Calculated properties

| compound | case | functional | mean Z* of Zr [e] | mean Z* of O [e] |
|---|---|---|---|---|
| t-ZrO2 (P42/nmc) | lattice-matched to the polar phase's (111) plane under -2% biaxial strain, in its own preferred orientation by energy | r²SCAN+rVV10 | 5.44 | -2.72 |